First-principles data

We ran LAK ΔSCF on r2SCAN geometries on an In atom (with a share of the trapped electrons; neighbours O at 2.16, 2.18, 2.43 and 2.59 Å; nearest metal Ga at 2.75 Å; 1.73 Å from the defect) at an O vacancy with one H 4.0 Å away (charge -1; as H on metal; the missing O was bonded to 1 In, 1 Ga and 1 Zn; the metals nearest to the vacant site are Ga at 1.4 Å, In at 1.7 Å, Zn at 2.2 Å, Zn at 3.3 Å and In at 3.5 Å) in InGaZnO₄ with an amorphous structure (remark: not checked against measurements; a learned potential made the glass; metals trap two of the electrons, and in HSE06 such forms are almost never as stable as charge +1; without the cell's charged background, about 0.2 eV higher per unit of positive charge) and found that its In 3d core-level binding energy shift relative to the In average in the defect-free film is -0.07 eV.